First-principles data

1. Cu<sub>21</sub>Ag<sub>19</sub> (P1): DFT (r2SCAN) shear modulus 38 GPa, Young's modulus 104 GPa
2. Pb2WO5 (C2/m): r²SCAN+U shear modulus 16 GPa, Young's modulus 42 GPa
3. Ba<sub>3</sub>Fe<sub>2</sub>O<sub>6</sub> (R-3c): r²SCAN+U shear modulus 31 GPa, Young's modulus 81 GPa
4. Sc<sub>5</sub>Re<sub>2</sub>C<sub>7</sub> (Cmmm): DFT (r2SCAN) shear modulus 118 GPa, Young's modulus 293 GPa
5. C54 titanium digermanide (Fddd): DFT-LDA shear modulus 99 GPa, Young's modulus 238 GPa
6. Fe3Co4Si (I4/mmm): DFT (PBEsol) shear modulus 93 GPa, Young's modulus 246 GPa
7. Y<sub>2</sub>AlSe (Cmcm): DFT (r2SCAN) shear modulus 45 GPa, Young's modulus 113 GPa
8. Nb5V2 (I4/mmm): DFT (PBEsol) shear modulus 23 GPa, Young's modulus 66 GPa